Simulation summary

formula; system; functional; remark; (+4/+2) charge transition level above the VBM of amorphous Al2O3 [eV]
O vacancy decorated with 2 H atoms near the amorphous Al2O3/amorphous SiO2 interface; 0.6 Å into the amorphous Al2O3 from interface 1; TASK; "one site in one model; the passivant doesn't stay bonded at the defect; includes a wider rearrangement of the stack; an unsure charge correction; its depth differs with its charge; the same calculation in HSE06 missed its lab check"; 1.27